DFT results

| Crystal | System | Functional | Remark | ⁹¹Zr nuclear quadrupole coupling constant (NQCC) [MHz] |
|---|---|---|---|---|
| m-O2Zr | Si-for-Zr substitution neighboring a Nb-for-Zr substitution (Si_Zr–Nb_Zr), charge -1, spin 1, about C1 symmetry, nucleus: Zr with 7 O at 2.07 to 2.26 Å, 3.45 Å from the atom with the most spin | PBEsol on HSE06 geometries | not checked against measurements | -19.5 |